DFT results

[HSE12] ordered Hg0.8Zn0.2S (I-4m2), (100) surface, 8.1 Å thick layer: electron affinity = 4.24 eV
[optB86b-vdW+SOC] Ir4Ni5 (I4/mmm): density of states within about 0.4 eV of the Fermi level = 1.439 states/eV per atom
[GGA-PBEsol] ordered Ta2.75Nb0.25Cr (Pm-3m): formation energy = 0.08 eV per atom
[GGA-PBEsol] Rh2Co12NiPt (I4/mmm): net magnetic moment = 1.37 μB per atom
[GGA-PBEsol] CoAg3Al3 (R3m) (remark: doubtful): spin polarisation near the Fermi level = -32.34 %
[optB88-vdW] In3Ga3PSb5 (Cm), Cd substituting for In (next to 1 P and 3 Sb), 1 in 9 (remark: doubtful: it includes the strain energy of another functional's geometry): substitution energy = 0.37 eV
[PBEsol+DMFT] V3Se2S2 (Cm): largest lasting moment of a d shell in the paramagnet = 2.283 μB, largest instantaneous moment of a d shell = 2.643 μB
[r²SCAN] IrPtGe2 (P21/m): lattice constant a = 5.540 Å, lattice constant b = 3.690 Å, lattice constant c = 6.248 Å, density = 13.85 g/cm³, mean distance to the nearest neighbour = 2.470 Å, β of the conventional cell = 90.48 °
[r²SCAN+rVV10] La2MnNiO6 (P21/c), V_O^{0} (site 1 of 3), 40 atoms per supercell: net spin moment of the cell = 20 μB, largest spin moment on one atom = 3.207 μB
[GGA-PBEsol] Sc4ZrRh5 (P4/mmm), (110) surface, 6.8 Å thick layer: density of states within about 0.2 eV of the Fermi level = 0.615 states/eV per atom
[HSE06] SrPd3CuB (P6/mmm), V_Cu^{0}, 36 atoms per supercell, pure elements as reference (remark: doubtful: it includes the strain energy of another functional's geometry): formation energy = 0.91 eV
[r²SCAN] Hf4AuGeN2 (P-6m2): lattice constant a = 3.240 Å, lattice constant c = 13.64 Å, density = 13.55 g/cm³, mean distance to the nearest neighbour = 2.398 Å, shortest distance between two atoms = 2.234 Å